First-principles data

According to HSE06 hybrid DFT, an adatom of H on free-standing monolayer 2H-WS2 (remark: such sites, shapes and spins missed their lab check) has a height of hydrogen above the surface atomic plane of the 2D layer (charge state 0) of 1.10 Å, a Bader charge of the H atom in charge state 0 of 0.02 e, a total spin magnetisation (q = -1) of 0.0 μ_B, a H–S bond length to the nearest neighbor (q = -1) of 1.42 Å, a height of hydrogen above the surface atomic plane of the 2D layer (charge state -1) of 1.12 Å and a Bader charge of the H atom in charge state -1 of -0.07 e. According to HSE06 hybrid DFT, a single H atom adsorbed on free-standing puckered SnSe monolayer (remark: such sites, shapes and spins missed their lab check) has a height of hydrogen above the surface atomic plane of the 2D layer (charge state 0) of 1.74 Å, a Bader charge of the H atom in charge state 0 of -0.34 e, a total spin magnetisation (q = -1) of 0.0 μ_B, a H–Sn bond length to the nearest neighbor (q = -1) of 1.95 Å, a height of hydrogen above the surface atomic plane of the 2D layer (charge state -1) of 0.34 Å and a Bader charge of the H atom in charge state -1 of -0.45 e.